Q: What does RPBE give for NiF2 (P42/mnm) (on the lattice of VF2)?
A: The lowest optical phonon at the zone centre (negative if imaginary) is 104.5 cm⁻¹.

Task: estimate the MACE-MPA-0 (machine-learned potential) result for Na3P (Fm-3m).
Answer: lowest optical phonon at the zone centre (negative if imaginary) 99.51 cm⁻¹

Q: What does SevenNet-0 (machine-learned potential) give for PtCoNi2Si4 (Pm) (remark: doubtful: it relaxed to a cell whose proportions differ from the given one's by over 8%)?
A: The lowest optical phonon at the zone centre (negative if imaginary) is 91.26 cm⁻¹.

Q: What does GFN1-xTB (tight binding) give for Ga7P4As2Sb (Cm, no. 8)?
A: The lowest optical phonon at the zone centre (negative if imaginary) is 38.22 cm⁻¹.

Task: estimate the PBE+D3(BJ) result for HfS3 (hafnium trisulphide) (P21/m, no. 11) (+1.5% (001) biaxial strain).
Answer: lowest optical phonon at the zone centre (negative if imaginary) 69.95 cm⁻¹

Q: What does CHGNet 0.3.0 (machine-learned potential) give for double perovskite Pb2MgTeO6 (Fm-3m, no. 225) (+1% (001) biaxial strain)?
A: The lowest optical phonon at the zone centre (negative if imaginary) is -168.7 cm⁻¹.

Task: estimate the GFN1-xTB (tight binding) result for W3NbS7Se (P3m1, no. 156).
Answer: lowest optical phonon at the zone centre (negative if imaginary) 12.14 cm⁻¹

Q: What does PET-OMat-S (machine-learned potential) give for YAu4Al8 (I4/mmm)?
A: The lowest optical phonon at the zone centre (negative if imaginary) is -28.79 cm⁻¹.